Calculated properties

According to HSE06, USrBa₂O₆ (P2₁/c) has a calculated band gap of 4.17 eV.

At the r²SCAN+rVV10 level, KC6O3NH2Cl2 (P-1) shows a m_e* of 10.00 m₀.

According to r²SCAN+rVV10, CeSr₂LiSe₄ (P2/m) has a calculated band gap of 0.63 eV.

At the r²SCAN level, Al₂Rh₄FeSc (P4/mmm) shows a max. atomic-sphere spin moment m_s of 3.41 Bohr magnetons.

According to r²SCAN, Ba2MgAu3Al4 (P-4m2) has a Re ε_r at 633 nm wavelength of -5.6 and an Im(ε) at 633 nm of 15.

At the r²SCAN+rVV10 level, C₈H₁₆Ba₂O₁₄ (P1̄) shows an elastic modulus c44 of 18.0 GPa, an elastic modulus c55 of 13.4 GPa, an elastic modulus c66 of 11.2 GPa, an elastic modulus c14 of 3.7 GPa, an elastic modulus c15 of 2.3 GPa and an elastic modulus c16 of 6.4 GPa.

According to r²SCAN + SOC, Rh₄FeV₄ (I4/mmm) has a MAE per unit volume of -0.39 MJ/m³, a magnetocrystalline anisotropy (MCA) of -0.059 meV per magnetic atom and a spin-only magnetisation of 0.07 T.

At the r²SCAN level, TiCoGa (P-62m) shows a number of 4p electrons per gallium atom in filled states of 2.5 and a mean energy of the filled gallium 4p states measured from the Fermi level of -3.05 eV.

At the r²SCAN+U shifted to the HSE06 gap level, Fe2Ge3O8 (C2/m) shows a n(589 nm) nearly ⊥ bc of 1.94, a refractive index along the b axis at 589 nm of 1.96 and a principal refractive index at 589 nm (axis inclined 5° to c) of 1.97.

According to r²SCAN + SOC, ScSiSe3 (R-3) has a hole-band spin splitting of 0.00 meV, a linear spin-splitting coefficient for holes of 0.00 eV Å, a SOC-induced conduction-band spin splitting of 0.00 meV and a conduction-band spin-splitting coefficient α of 0.00 eV Å.

According to r²SCAN, SnPt₂Sr₂ (C2/c) has an unscreened plasma frequency of 2.86 eV, an rms band velocity at the Fermi level of 3.90 ×10⁵ m/s, a bulk resistivity × electron mean free path of 25.1 ×10⁻¹⁶ Ω m², a lowest plasma frequency ω_p of 2.25 eV, a max. plasma freq. of 3.79 eV and a ρλ along the most favorable axis of 15.7 ×10⁻¹⁶ Ω m².

According to r²SCAN, Ga₂Ir₂La₃ (Pbcm) has a product of resistivity and electron mean free path along the least favourable axis of 54.2 ×10⁻¹⁶ Ω m².

According to r²SCAN+rVV10, C₁₂H₂₃N₂P (Cmc2₁) has an atomic volume of 8.7 Å³/atom.

At the r²SCAN level, Y2Rh3Ge (P63/mmc) shows an electric field gradient (EFG) V_zz at yttrium nuclei of 2.70 ×10²¹ V/m², an Y-site field-gradient asymmetry parameter of 0.00, an electric field gradient (EFG) V_zz at rhodium nuclei of -8.64 ×10²¹ V/m², a Rh-site field-gradient asymmetry parameter of 0.74, an electric field gradient (EFG) V_zz at germanium nuclei of -4.66 ×10²¹ V/m² and a Ge-site field-gradient asymmetry parameter of 0.00.

At the r²SCAN+U level, Tl2MoF6 (P-3m1) shows a m_h* (ab plane) of 7.9 m₀ and a c-axis hole mass m_h,c of 21 m₀.

At the r²SCAN level, TaEuBa₂O₆ (R3̄) shows a bulk elastic modulus of 139 GPa.

At the r²SCAN shifted to the HSE06 gap + SOC level, NpLaSrO₆ (P3̄1c) shows a n(0) of 2.05, an ε_∞ of 4.22, a refractive index n (λ = 589 nm) of 2.13, an optical anisotropy Δn in the long-wavelength limit of 0.094, a 589 nm birefringence of 0.101 and an Abbe coefficient of 15.

At the r²SCAN+rVV10 shifted to the HSE06 gap level, HoPSeS₃ (P1̄) (remark: 4f levels left out) shows a calculated absorption onset relative to the band gap of 0.17 eV, a photon energy hν at the 10 per micron onset of direct absorption of 3.63 eV, an α at 589 nm (direct transitions only) of 0.00 per μm and a η_max of an ideal 0.5 μm thick solar cell (direct transitions only) of 8.4 %.

According to r²SCAN, Mg9In2Al (P4/mmm) has a bulk elastic modulus of 46 GPa.

According to r²SCAN+rVV10, Na3La2UTe6 (C2/m) has a conduction-band effective mass at 21° from [101] of 0.45 m₀, an effective electron mass in the b direction of 0.47 m₀ and a conduction-band effective mass at 21° from [101̄] of 0.55 m₀.

According to r²SCAN, YScAs2 (P4/mmm) has a mean energy of the filled arsenic 4p states measured from the Fermi level of -2.42 eV.

According to r²SCAN, Zn₂Ir₂LaB (P4/mmm) has a λ at the reflectance dip of 740 nm and a reflectance at the dip of 41 %.

At the r²SCAN level, Mg2Zn2In (P4/mbm) shows a R at λ = 450 nm of 75 %, a R at λ = 550 nm of 64 %, a R at λ = 633 nm of 87 % and a R at λ = 650 nm of 87 %.

According to r²SCAN, ZnMn (P4/nmm) has a λ at the reflectance dip of 520 nm and a reflectance at the dip of 46 %.

At the r²SCAN+rVV10 level, CrCsP₂Se₄S₃ (C2) shows an E_form of -0.63 eV atom⁻¹.

According to r²SCAN+rVV10, Al₂TlKCl₈ (R3̄) has a calculated band gap of 5.78 eV.

According to r²SCAN, Au4Zn3Ga (I4/mmm) has a hyperbolic window width of 0.00 eV and an avg. Im ε_inter for λ from 800 to 2500 nm of 31.

At the r²SCAN level, K2RaPb4 (C2/c) shows an E_form of -0.44 eV atom⁻¹.

At the r²SCAN level, NpCdLi₂F₈ (I4̄) shows an on-site magnetic moment m_Np of 2.62 Bohr magnetons.

According to r²SCAN, La2RuAu (P2/m) has a number of 5d electrons per lanthanum atom in filled states of 2.2, a mean energy of the filled lanthanum 5d states measured from the Fermi level of -2.32 eV, a number of 4f electrons per lanthanum atom in filled states of 0.2, a mean energy of the filled lanthanum 4f states measured from the Fermi level of -1.75 eV, a number of 4d electrons per ruthenium atom in filled states of 7.4 and a mean energy of the filled ruthenium 4d states measured from the Fermi level of -1.83 eV.

At the r²SCAN level, Y5Ag (C2/m) shows a product of resistivity and electron mean free path along the least favourable axis of 38.8 ×10⁻¹⁶ Ω m² and a current spin polarisation P of -1 %.

At the r²SCAN level, MnB₄ (manganese tetraboride) (Immm) shows an electric field gradient (EFG) V_zz at manganese nuclei of -3.56 ×10²¹ V/m², a Mn-site field-gradient asymmetry parameter of 0.28, an absolute value of eQV_zz/h at the manganese nucleus of 28.4 MHz, a highest-frequency Mn NQR line of 8.39 MHz, an electric field gradient (EFG) V_zz at boron nuclei of 0.96 ×10²¹ V/m² and a B-site field-gradient asymmetry parameter of 0.96.